compound, space group, method, result
InMnCo2, Fm-3m, DFT-r2SCAN, density 8.67 g/cm³; cohesive energy 3.74 eV/atom; states at Fermi level 0.41 per eV per atom
InLiS2, Pna21, DFT-r2SCAN, energy given off on taking up O2 4.57 eV per molecule; mass that the first step takes up as O2 13.8 %
Li2AgAs, Cmcm, DFT-HSE06, calculated least direct gap 0.65 eV
CoTeO4, P21/c, r²SCAN+U, energy of formation -1.26 eV per atom